r2SCAN run on cubic cobalt disilicide (CoSi₂) in Fm3̄m, #225, cubic fluorite, compressed along [111] with the remaining strain components free to relax (remark: past the first instability in r2SCAN) finished: true compressive stress (at 8% compressive strain) = 26.6 GPa, true compressive stress (at 10% compressive strain) = 34.6 GPa, true compressive stress (at 12% compressive strain) = 42.9 GPa, true compressive stress (at 14% compressive strain) = 53.7 GPa, true compressive stress (at 16% compressive strain) = 64.1 GPa, true compressive stress (at 18% compressive strain) = 71.2 GPa
RPBE run on cubic silicon (Si) in Fd3̄m, #227, under uniaxial compression along [100], all other stress components relaxed finished: true compressive stress (at 0.8% compressive strain) = 0.97 GPa, true compressive stress (at 2% compressive strain) = 2.39 GPa, true compressive stress (at 4% compressive strain) = 4.63 GPa, true compressive stress (at 6% compressive strain) = 6.65 GPa, true compressive stress (at 8% compressive strain) = 8.32 GPa, true compressive stress (at 10% compressive strain) = 9.58 GPa
r2SCAN run on cubic tungsten (W) in Im3̄m, #229, under uniaxial compression along [111], all other stress components relaxed (remark: past the first instability in r2SCAN) finished: true compressive stress (at 30% compressive strain) = 536.4 GPa
RPBE run on rhombohedral lithium tantalate (LiTaO₃) in R3c, #161, LiNbO₃-type crystal, [101̄0] compressive loading, cell otherwise free to relax finished: true compressive stress (at 12% compressive strain) = 27.1 GPa, true compressive stress (at 14% compressive strain) = 32.4 GPa, true compressive stress (at 16% compressive strain) = 38.0 GPa
r2SCAN run on hexagonal gallium nitride (GaN) in P6₃mc, #186, B4 structure, compression ∥ [21̄1̄0], uniaxial stress state finished: true compressive stress (at 12% compressive strain) = 46.8 GPa, true compressive stress (at 14% compressive strain) = 57.7 GPa
RPBE run on cubic titanium nitride (TiN) in Fm3̄m, #225, under uniaxial compression along [100], all other stress components relaxed finished: true compressive stress (at 12% compressive strain) = 120.1 GPa
PBEsol run on cubic gallium arsenide (GaAs) in F4̄3m, #216, under uniaxial compression along [111], all other stress components relaxed (remark: past the first instability in r2SCAN) finished: true compressive stress (at 20% compressive strain) = 19.1 GPa, true compressive stress (at 22% compressive strain) = 16.3 GPa
RPBE run on Ir in Fm-3m, in compression along [100], other stresses relaxed (remark: past the first instability in r2SCAN) finished: true compressive stress (at 10% compressive strain) = 43.8 GPa, true compressive stress (at 12% compressive strain) = 49.3 GPa, true compressive stress (at 14% compressive strain) = 50.9 GPa, true compressive stress (at 15% compressive strain) = 49.8 GPa, true compressive stress (at 16% compressive strain) = 45.9 GPa
RPBE run on cubic aluminum (Al) in Fm3̄m, #225, under uniaxial compression along [111], all other stress components relaxed finished: true compressive stress (at 12% compressive strain) = 12.2 GPa, true compressive stress (at 13% compressive strain) = 12.7 GPa
RPBE run on cubic indium phosphide (InP) in F4̄3m, #216, under uniaxial compression along [110], all other stress components relaxed finished: true compressive stress (at 12% compressive strain) = 12.1 GPa
r2SCAN run on hexagonal ruthenium (Ru) in P6₃/mmc, #194, under uniaxial compression along [0001], all other stress components relaxed finished: true compressive stress (at 12% compressive strain) = 69.4 GPa, true compressive stress (at 14% compressive strain) = 72.6 GPa, true compressive stress (at 16% compressive strain) = 70.7 GPa, true compressive stress (at 18% compressive strain) = 51.5 GPa
RPBE run on hexagonal silicon carbide (SiC) in P6₃mc, #186, 4H phase, compressed in the [21̄1̄0] direction, lateral and shear stresses relaxed finished: true compressive stress (at 12% compressive strain) = 74.4 GPa, true compressive stress (at 14% compressive strain) = 91.7 GPa, true compressive stress (at 16% compressive strain) = 109.4 GPa
PBEsol run on cubic germanium (Ge) in Fd3̄m, #227, under uniaxial compression along [110], all other stress components relaxed finished: true compressive stress (at 12% compressive strain) = 16.6 GPa, true compressive stress (at 13.5% compressive strain) = 17.4 GPa, true compressive stress (at 14% compressive strain) = 17.4 GPa, true compressive stress (at 14.5% compressive strain) = 17.2 GPa, true compressive stress (at 15% compressive strain) = 15.6 GPa, true compressive stress (at 16% compressive strain) = 12.0 GPa
RPBE run on tetragonal molybdenum disilicide (MoSi₂) in I4/mmm, #139, C11b-type, [110] compression, transverse and shear stresses relaxed (remark: past the first instability in r2SCAN) finished: true compressive stress (at 16% compressive strain) = 82.7 GPa, true compressive stress (at 17.2% compressive strain) = 83.8 GPa, true compressive stress (at 17.6% compressive strain) = 83.7 GPa, true compressive stress (at 18% compressive strain) = 83.2 GPa, true compressive stress (at 18.5% compressive strain) = 81.8 GPa, true compressive stress (at 19% compressive strain) = 80.0 GPa
RPBE run on cubic tantalum (Ta) in Im3̄m, #229, under uniaxial compression along [110], all other stress components relaxed finished: true compressive stress (at 10.9% compressive strain) = 12.4 GPa, true compressive stress (at 12% compressive strain) = 12.1 GPa, true compressive stress (at 14% compressive strain) = 8.55 GPa